First-principles data

[r2SCAN] HgZnCd3SeTe4 (#21): Zn–neighbour distance averaged over the 4 closest atoms = 2.660 Å
[r2SCAN] Mg3Al3InSc2O12 (#8): mean atomic volume = 11 Å³/atom
[PBE] SiO2(110) slab (#82), d_slab = 6.3 Å: E_surf = 1.6 J m-2 [lab value: SiO2 (amorphous): mean surface energy = 0.259 J/m² (296 K, heat of solution)]
[HSE06@PBE] Re3S4Cl (#2), two-dimensional (2D) nanosheet, 2 ML: CBM depth below vacuum = 5.0 eV
[PBE] Mo6C5 (C2/m), (110) surface, 8.9 Å film: average nearest-neighbor distance ⟨dNN⟩ = 2.014 Å, vertical distance between the film's topmost and bottommost nuclei = 7.475 Å, shortest nearest-neighbor distance = 1.951 Å
[r2SCAN] GeSi3H, two-dimensional (2D) nanosheet: CBM depth below vacuum = 3.8 eV
[PBEsol] ZnPt2La (#194), Zn-site In (In(Zn)) (site 1 of 3), on 1 of 6 sublattice sites: energy of substitution = 0.4 eV
[PBE] Ge3Si7 (#8): cell length a = 13.03 Å, b = 3.927 Å, unit cell dimension c = 9.622 Å
[PBEsol] Li5NaSb2 (#156): bulk elastic modulus = 28 GPa
[PBE] MnS (#119), neutral C interstitial defect (C(i)), 32-atom simulation cell, +2% equibiaxial strain parallel to (001): net magnetic moment of the simulation cell (spin only) = 1.996 μ_B, highest spin moment of any atom = 4.189 μ_B
[optB88-vdW] AlBN2(010) slab (#8), d_slab = 6.8 Å: CBM depth below vacuum = 3.1 eV
[r2SCAN+rVV10] TaNb3N4 (P-6m2), Hf substituting for Nb, 1 in 9 (remark: doubtful: it includes the strain energy of another functional's geometry): energy of substitution = -0.7 eV
[PBEsol] brookite TiO2(010) slab (#61), d_slab = 9.2 Å: CBM depth below vacuum = 5.4 eV [lab value: TiO2 (phase not stated): electron affinity = 3.9 eV]
[PBEsol+D3] Ga5AlTe5Se, two-dimensional (2D) nanosheet: IP = 5.0 eV
[PBE] Pb3Ge2Si (#156): density of electronic states g(E) within roughly 0.2 eV on either side of the Fermi level = 0.156 states/eV per atom
[PBEsol] SnSiO4 (#65), Si-site In (In(Si)), on 1 of 4 sublattice sites (remark: doubtful): energy of substitution = 4.8 eV